Simulation summary

| formula | system | theory | remark | ΔV (electrostatic potential averaged over atomic sites, top layer − bottom layer) [mV] |
|---|---|---|---|---|
| a bilayer of BiTeCl (Cl-Bi-Te from the bottom) on BiTeCl (Te-Bi-Cl from the bottom) in AbC AcB stacking | sites lettered from the bottom, anions in capitals | HSE06 on r2SCAN+rVV10 geometries | not checked against measurements | -60.5 |
| 3R-like MoSi2N4 homobilayer with the stacking sequence AbBcBbA BcCaCcB | +4% in-plane biaxial strain, sites labeled bottom to top, uppercase for anions and lowercase for cations | HSE06 on r2SCAN+rVV10 geometries | not checked against measurements | 190.6 |
| antiparallel bilayer of Bi2Te3 in AbCaB CbAcB stacking | stacking listed bottom to top, anions in uppercase | HSE06 on r2SCAN+rVV10 geometries | not checked against measurements | 44.0 |